At the MACE-MPA-0 (machine-learned potential) level, AgCuAl (space group I4mm) shows a volume per atom of 15 Å3/atom.